Crystal; Symmetry; Method; Remark; Result
K3Dy2ErO6; C2/m; DFT-HSE06; 4f levels left out; calculated smallest direct band-gap energy E_g,dir 5.66 eV
Sr₃Au₄As₂; C2/m, #12; r²SCAN+rVV10; -; Fermi-level DOS including spin-orbit effects 0.20 per eV per atom
La₂CoRh; Amm2, #38; DFT-r2SCAN; -; net magnetic moment μ 0.0 μB/atom
Ba2SrZn9; R-3m; DFT-r2SCAN; -; "ħω_p 4.24 eV; v_F,rms 5.79 ×10⁵ m/s; ρλ 17.0 ×10⁻¹⁶ Ω m²; ω_p,min 4.11 eV; plasma frequency along the direction where it is highest 4.29 eV; best-axis ρλ 16.4 ×10⁻¹⁶ Ω m²"
Hf₃NiPt₂GaAl₂; Amm2, #38; DFT-r2SCAN; -; "CIE 1976 lightness 78; CIELAB a* (+ red, − green) 1; b* (CIELAB color) 3; chroma C* 3"
Lu₂Pd₂Pb; P4/mbm, #127; DFT-r2SCAN; -; "per-atom electron population of the occupied Pb(6s) states 1.5; centre of gravity of the occupied Pb 6s states with respect to the Fermi energy -8.95 eV; per-atom electron population of the occupied Pb(6p) states 2.8; centre of gravity of the occupied Pb 6p states with respect to the Fermi energy -2.73 eV"
V₂WMo; Fm3̄m, #225; DFT-r2SCAN; -; "optical absorption per unit volume of a small spherical particle in water between 400 and 700 nm 10 μm²/μm³; optical absorption per unit volume of a small spherical particle in water between 700 and 1350 nm 4.4 μm²/μm³"
La₄Ni₃Al₁₆; P4/mmm, #123; DFT-r2SCAN; -; DOS(E_F) 0.26 per eV per atom
HfVGa; P4/nmm, #129; DFT-r2SCAN; -; "distance between the nearest vanadium and gallium atoms 2.63 Å; first-neighbor distance r(V–V) 2.63 Å; distance between the nearest hafnium and gallium atoms 2.74 Å"
C₈H₁₂Li₂N₂O₁₃; P2₁/m, #11; r²SCAN+rVV10; -; electron effective mass 2.90 mₑ
Y₂InC; R3̄m, #166; DFT-r2SCAN; -; DOS(E_F) 0.56 per eV per atom
NaLiPo; Pnma, #62; r²SCAN+rVV10; -; average volume per atom 26 Å³ per atom